DFT results

## cubic barium stannate (110) covered by tetragonal Cu2ZnSiTe4(110), coincidence cell 2
r2SCAN+rVV10 results
work of separation per unit area: 0.865 J m-2
shortest distance across the interface: 1.87 angstrom
interface dipole: -0.133 eV

## P63/mmc Zr(0001) on Pnma LaYO3(110), fit 4
r2SCAN+rVV10 results
remark: this method failed a lab check: work of separation
work of separation per unit area: 1.86 J m-2

## InGaAs (25% In)/In0.5Al0.375Ga0.125As heterostructure, pseudomorphic on InP(001)
HSE06 + spin-orbit coupling results
conduction band offset of the second layer with respect to the first layer: 0.298 eV
valence band offset of the first layer with respect to the second layer: 0.288 eV
calculated energy gap of the first layer: 0.609 eV
calculated energy gap of the second layer: 1.19 eV

## cubic barium fluoride (111) covered by hexagonal SrAgP(0001)
r2SCAN+rVV10 results
work of separation per unit area: 0.532 J m-2
shortest distance across the interface: 2.63 angstrom
interface dipole: 0.558 eV